Calculated properties

A C atom (bonded to 3 H and N; one of 10 alike) of intact adsorbed Ta(NMe2)5 on a-HfO2 functionalized with OH at 6.7 groups/nm² (adsorbed at a surface density of 0.84 × 10¹⁴ per cm²) was studied in r²SCAN+rVV10 (remark: one small patch, and a learned potential made the glass; a bond of the surface opens), where its C-H bond length (min) equals 1.09 Å, its maximum C–H bond length equals 1.10 Å, its C-N bond distance equals 1.48 Å and its height above the topmost non-hydrogen atom of the adsorbate-free surface equals 0.8 Å.
gaseous IrO4 (name: iridium tetroxide) was studied in binary-encounter-Bethe (BEB) theory on G0W0 levels//ωB97X-D3(BJ) (remark: not checked against measurements), where its peak value of the total electron ionisation cross-section Q_ion equals 10.5 Å² and its energy of the electron-impact ionisation cross-section maximum equals 98 eV.
The etch step (*O)2SiCl2 + HCl(g) → (*O)SiCl3 + *OH (HCl breaking the Si-O back bond; once the site has reacted with 1 HCl) on SiO2(101) surface in the α-cristobalite phase with a silanol number of 4.9 OH/nm² (single silanols) (lateral cell size: 1.63 nm²) was studied in r²SCAN+rVV10 (remark: so low a frequency is only rough), where its lower bound on the imaginary frequency of the transition state equals 125 cm⁻¹.
Within PBEsol + dilute-defect thermodynamics, a single additional Si atom in orthorhombic NiSi (Pnma) (on a Ni site, having kicked out the Ni atom) (remark: not checked against measurements) is found to have a low-T effective defect formation energy, E_f^eff, for the on-stoichiometry crystal of 3.03 eV.
Within r²SCAN, an O atom (bonded to 2 In and 2 Ga; 2.64 Å from the defect) at an O vacancy (charge +2; the missing O was bonded to 2 In and 2 Ga; nearest metals Ga at 2.2 Å, Ga at 2.3 Å, In at 2.3 Å, In at 2.4 Å and Ga at 3.6 Å) in amorphous In-Ga oxide (In:Ga = 3:1) (remark: not checked against measurements; a learned potential made the glass; without the cell's charged background, about 0.2 eV higher per unit of positive charge; with the core hole its sign may differ) is found to have an initial-state O 1s core-level shift (CLS) from the mean O binding energy in the defect-free film of 0.25 eV and an initial-state O 1s core-level shift (CLS) from the same atom's binding energy in the pristine structure of 0.58 eV.
The reaction Ge-Se + NH3 → Ge-NH2 + H-Se of one molecule with one Ge-Se bond in amorphous GeSe (at one 2.4 Å bond picked as typical, with the attacked Ge bonded to 2 Se and 2 Ge, and the leaving Se to 2 Ge at an angle of 96° to the bond) was studied in PBE0-D3(BJ) on r²SCAN+rVV10 geometries (remark: barely checked against measurements; a learned potential made the glass; other bonds change too; probably about 0.2 eV too low, to judge by coupled cluster on molecules; the highest of 2 saddles; includes the molecule's move from another atom, where it may react more easily; the attacked bond doesn't fully break), where its E_act with respect to the molecule's most favorable state next to the bond equals 2.03 eV.
Bismuth diffusing by the vacancy mechanism in orthorhombic TiSi (Pnma) (on the Si site, paired with a V_Si, axes b < c < a) was studied in PBEsol on r²SCAN geometries (remark: not checked against measurements; an upper bound; activation energies built on it missed their lab check), where its energy barrier for migration parallel to [010] equals 3.82 eV, its E_m (3D), upper bound equals 4.43 eV and its energy of the highest solute–vacancy exchange transition state above the lowest-energy solute–vacancy pair equals 0.33 eV.
a single fluorine adatom supported on monolayer PtSe2 in the 1T phase was studied in HSE06+D3(BJ)//r²SCAN+rVV10 (remark: not checked against measurements), where its adatom binding energy relative to the free atom (negative = bound) equals -1.816 eV.
Mo(CH2CHCHCH2)(CH2CHCCH2)* dissociation into Mo(CH2CHCHCH2)* and CH2CHCCH2* on O-precovered Mo(110) (8.0 O/nm²) (periodic surface cell of 1.12 square nanometres) was studied in optB88-vdW//rev-vdW-DF2 (remark: the same calculation in rev-vdW-DF2 missed its lab check on clean surfaces' barriers; the layer rearranges into a higher form than its reference, and a lower one may exist; the clean surface was searched harder than the layer; DFT didn't follow the whole path; it binds differently on the clean surface), where its change in apparent activation energy relative to the clean surface, both measured from the gas phase equals 2.54 eV.
The reaction B-N + HBr → B-Br + H-N of one molecule with one B-N bond in amorphous SiBCN with 8% H (modelled as Si28B24N54C8H10) (at one 1.45 Å bond picked for a low transition state, with the attacked B bonded to 3 N, and the leaving N to 1 H and 2 B at angles of 104° and 118° to the bond) was studied in r²SCAN+rVV10 (remark: this method missed its lab check on reaction energies; the glass is a bond-switching model; this glass's gap and easiest reactions may be those of defects; the molecule splits at another bond first; the attacked bond doesn't fully break), where its ΔG_rxn (25 °C, each gas at 1 bar) equals -0.95 eV, its ΔG_rxn (400 °C, each gas at 1 bar) equals -0.33 eV and its ΔG_rxn (900 °C, each gas at 1 bar) equals 0.48 eV.
An O atom (neighbours In at 2.09 Å (which has 5 O), In at 2.10 Å (5 O), Zn at 2.11 Å (5 O), In at 2.20 Å (5 O)) in amorphous In-Zn-O with In:Zn = 2:1 (quenched structure 3, no defects, broadening of 1 eV, energy axis shifted so the ZnO peak matches experiment) was studied in r²SCAN with a full core hole (remark: such values missed their lab check; a learned potential made the glass), where its O K-edge absorption onset at a cross section of 0.25 Mb equals 531.62 eV, its spectral centroid E_c of the oxygen K-edge absorption in the range 528 to 548 eV equals 538.22 eV, its O K-edge XAS peak position (1st of 3 peaks) equals 533.8 eV, its O K-edge absorption peak energy (2nd of 3 peaks) equals 536.4 eV and its photon energy at the 3rd of 3 O K-edge absorption maxima equals 541.7 eV.
Sb_Si at the coincidence-site-lattice interface between Si-terminated NiSi2(111) and Ti-terminated TiN(111) (interfacial solute density of one atom per 0.88 nm², 7:12 surface cells in coincidence at 10.9°, TiN side strained by -2.8% and -2.8%) was studied in r²SCAN (remark: not checked against measurements; an idealized interface, with no sites tried inside the TiN; the conductor would break within itself first), where its surface segregation energy of a substitutional solute from bulk NiSi2 onto the NiSi2 fracture surface (< 0 when bound) equals -2.53 eV.
Within RPBE on r²SCAN+rVV10 geometries, a shorted capacitor of polar (Pca21) Hf0.5Zr0.5O2 (001) between Ta-ended TaN(111) electrodes (8 cation planes thick, ordered alloy, rock-salt TaN strained to fit the film, abrupt single-domain model, polarization counted from cubic fluorite, with 1/2 O removed for each outermost cation at its top interface, at the bottom electrode) (remark: the same calculation in r2SCAN+rVV10 missed its lab check; an electrode reconstructed; includes any change in the interface's bonding) is found to have an electron barrier with polarization pointing away from the electrode minus that with it pointing toward the electrode of -0.82 eV.
Within r²SCAN, layered hexagonal ZnO alloyed with Ca (8.33% of the cation sublattice), flat layers imposed (epitaxially strained to the (0001) plane of the wurtzite phase at -2% biaxial strain, single Zn44Ca4O48 SQS) (remark: not checked against measurements) is found to have an energy difference from the wurtzite film, E − E_film(wurtzite) of 305.4 meV per formula unit.
BaO:Ca (rock salt, 1 Ca_Ba in 16 f.u.) (fully optimized at 0 GPa) was studied in HSE06 on r²SCAN+rVV10 geometries (remark: not checked against measurements), where its total energy minus that of 0.937 rock-salt BaO + 0.063 rock-salt CaO equals 44.8 meV per formula unit.
Within HSE, a Cl_C-N_C pair in 4H-SiC (4H polytype, charge +1, spin 1/2, on the hexagonal site of C and the hexagonal site of C, about C1 symmetry, nucleus: Si with 3 C at 1.83 Å, 1 Cl at 2.43 Å and 2 Si at 2.64 Å, with the most spin) (remark: the isotropic part lacks core polarization) is found to have a smallest-magnitude principal value of the ²⁹Si hyperfine tensor of -48.8 MHz, a ²⁹Si A-tensor principal component of second-largest magnitude of -48.8 MHz and a largest-magnitude principal value of the ²⁹Si hyperfine tensor of -181 MHz.
A surface Al atom (bonded to 4 Al, and to 2 N of the adsorbate; 0.5 Å above the adsorbate-free surface's top heavy atom) beside the adsorbed product of the step N2H4 → NH2* + NH2* (N2H4 dissociates at its N-N bond) on clean Al(111) surface (adsorbed at a surface density of 0.91 × 10¹⁴ per cm²) was studied in PBEsol ΔSCF on r²SCAN+rVV10 geometries (remark: its lab check passed, but had no case like this; the product may have lower forms), where its Al 2p3/2 core-level binding energy relative to E_F (calibrated against one experimental peak) equals 73.45 eV and its binding energy offset of the aluminum 2p3/2 photoemission peak from the substrate's own peak equals 0.80 eV.
The etch step *ZnCl + HCl(g) → *ZnCl-Cl + H (on 1 O), where Cl is shared with Zn (HCl splitting its H-Cl bond; once the site has reacted with 1 HCl) on bare wurtzite ZnO(10-10) (1.34 nm² cell) was studied in r²SCAN+rVV10, where its highest occupied orbital energy of the initial slab on the absolute vacuum scale equals -6.03 eV, its slab LUMO energy vs. vacuum before the reaction step equals -4.78 eV and its change in outward dipole moment per cell from the initial surface to the adsorbed products equals -0.18 e Å.
Within r²SCAN, an O atom (bonded to 2 Ga and 2 Zn; 3.89 Å from the defect) at an O vacancy holding one H (charge +1; as H on metal; the missing O was bonded to 3 Ga; nearest metals Ga at 1.9 Å, Ga at 2.0 Å, Ga at 2.3 Å, Ga at 3.4 Å and Ga at 3.4 Å) in amorphous Ga-Zn-O with Ga:Zn = 5:1 (remark: such values missed their lab check; a learned potential made the glass) is found to have a ¹⁷O quadrupolar coupling constant C_Q of 2.60 MHz and an asymmetry parameter of the nuclear quadrupole interaction of 0.21.
the reaction SiH2I2* → SiH2I* + I* on Co/Si-terminated CoSi(100) precovered with 13.7 Si per nm² (1.17 nm² cell) was studied in optB88-vdW//rev-vdW-DF2 (remark: not checked against measurements), where its reaction energy relative to isolated adsorbed species, without coadsorbate interactions equals -1.25 eV.
Within r²SCAN+rVV10, the etch step *GaF + *NH + HF(g) → *GaF-F + *NH-H (HF splitting its H-F bond over GaF and NH) on GaN(10-10), with one F on each top Ga and one H on each top N (0.99 nm² cell) is found to have a change in outward dipole moment per cell from the initial surface to the adsorbed products of -0.14 e Å.
Within r²SCAN+rVV10, the etch step (*N)2SiF2 + HCl(g) → (*N)SiClF2 + *NH (HCl breaking the Si-N back bond; once the site has reacted with 1 HF) on (10-10) surface of β-Si3N4 terminated by NH2 (4.5 nm⁻²) and NH (4.5 nm⁻²) (lateral cell size: 1.32 nm²) (remark: this method missed its lab check on barriers; a higher saddle may lie on the way; the saddle covers only a later part of the step; the saddle covers only part of the step) is found to have a backward barrier of 1.55 eV.
Within r²SCAN, an O atom (bonded to 2 Ga and 2 Zn; to 1 Ga and 2 Zn without the defect; 2.59 Å from the defect) at interstitial H (charge -1; as a hydroxyl; nearest metals Ga at 2.4 Å, Ga at 2.4 Å, Ga at 2.7 Å, Zn at 2.8 Å and Ga at 3.1 Å) in amorphous Ga-Zn-O with Ga:Zn = 2:1 (remark: not checked against measurements; a learned potential made the glass; metals trap two of the electrons; includes a lasting rearrangement of the glass; without the cell's charged background, about 0.2 eV higher per unit of positive charge; with the core hole its sign may differ) is found to have an initial-state O 1s core-level shift (CLS) from the mean O binding energy in the defect-free film of -0.41 eV and an initial-state O 1s core-level shift (CLS) from the same atom's binding energy in the pristine structure of 0.33 eV.
Beryllium diffusing by the vacancy mechanism in cubic ZrN (Fm-3m) (substituting for Zr, as a complex with a vacant Zr site) was studied in PBEsol on r²SCAN geometries (remark: not checked against measurements), where its vacancy–solute binding energy, positive for attraction equals 0.28 eV.
the gas-phase silylation TaCp(CO)4 + SiH4 → Ta(SiH3)(CO)4 + CpH was studied in PBE0-D3(BJ)//ωB97X-D3(BJ) (remark: not checked against measurements; an atom bridges the metal and another atom in the product), where its ΔH_rxn at 298 K equals 270.4 kJ mol⁻¹.
Within PBEsol (partly with r²SCAN force constants) + T-matrix and Boltzmann transport, the point defect Co_In in rhombohedral ZnInGaO4 (R3m) (ordered structure, charge state +1, 1 unpaired electron, free-carrier scattering neglected, defect concentration 1 × 10²⁰ cm⁻³, 300 K, RTA) (remark: the same calculation in r2SCAN missed its lab check on dopants that give free carriers; the defect's scattering is probably a little low; leaves out scattering by the defect's spin or reorientation; the change in the bonds probably reaches beyond the atoms calculated; the real, disordered material conducts heat much less well; sensitive to a small gap between the defect's levels) is found to have a phonon frequency at 50% cumulative lattice thermal conductivity of 1.6 THz and a cutoff phonon mean free path for 50% accumulation of κ_lat of 200 nm.
Within r²SCAN, a Be_Ga-Ca_Ga pair in beta-Ga2O3 (C2/m) (lowest-energy configuration for each charge state) (remark: the pair may not be bound; its two charges lie on unlike sites or axes; not checked against measurements) is found to have a trap level E_t − E_v (-1/-2) of 1.06 eV, a pressure coefficient of the energy separation from the VBM up to the (-1/-2) level of 10 meV/GPa and a d[E_C − ε(-1/-2)]/dP of 35 meV/GPa.
one Al adatom on strained Ta(110) (ε_xx = ε_yy = +1.5%) was studied in transition-state theory on RPBE with r²SCAN+rVV10's prefactor (remark: not checked against measurements), where its single-path hopping rate in the most favorable direction at 25 °C equals 210000 s⁻¹, its single-path hopping rate in the most favorable direction at 100 °C equals 6.5e+06 s⁻¹, its single-path hopping rate in the most favorable direction at 250 °C equals 3.2e+08 s⁻¹ and its single-path hopping rate in the most favorable direction at 400 °C equals 2.8e+09 s⁻¹.
Within r²SCAN, Cr substituting for Ge at an undissociated screw dislocation in cubic Ge (Fd-3m) (Burgers vector 1/2⟨110⟩, line along ⟨110⟩, core structure: glide set, reconstructed with a double period, one defect per 16.1 Å of line) is found to have a shortest bond length of Cr at the dislocation core in the -1 charge state of 2.39 Å, a net atomic charge of Cr at the dislocation core from Löwdin population analysis, charge state -1 of 0.79 e, a Hirshfeld magnetic moment of Cr at the dislocation core in charge state -1 of 3.37 μ_B, a distance of the lowest-energy site from the dislocation core centre, charge state -1 of 0.6 Å and an excess Voronoi volume of its most stable site in the clean dislocation core, for charge state -1 of 5.3 %.
Within r²SCAN+rVV10//rev-vdW-DF2, MoOBr(ads) → MoBr(ads) + O(ads) on hexagonal MoSi2(10-11) (Si termination) (remark: the same calculation in rev-vdW-DF2 missed its lab check) is found to have an E_TS − E_IS, with the adsorbed reactant as initial state of 0.31 eV.
Within rev-vdW-DF2 with HSE06 band edges, the point defect Y_Bi in alpha-Bi2Se3 (Δμ_i = 0 for all elements, relative to the elemental phases) (remark: not checked against measurements) is found to have a defect formation energy E^f for a mid-gap Fermi level of -3.72 eV and a q minimizing the formation energy E_f(q) at E_F = E_g/2 above the VBM of 0.00 e.
cleavage of SiH3N(CH3)2* into SiH2N(CH3)2* + H* on a CoSi2(111) slab terminated by Si and pre-covered by 6.3 CH2CHCH2 per nm² (periodic surface cell of 1.12 square nanometres) was studied in harmonic transition-state theory on rev-vdW-DF2 (remark: this method missed its lab check on clean surfaces' barriers; the surface itself rearranges; the search may have missed a lower arrangement of the layer; no saddle, and the path may rise further; may be too fast, as any rise to the separated fragments isn't counted), where its decadic logarithm of the forward rate coefficient in s⁻¹ at 200 °C equals -8.6, its decadic logarithm of the forward rate coefficient in s⁻¹ at 300 °C equals -5.3, its decadic logarithm of the forward rate coefficient in s⁻¹ at 400 °C equals -2.9 and its log10(s_r) at 300 °C, with s_r the reactive sticking coefficient without blocking by the layer equals -18.4.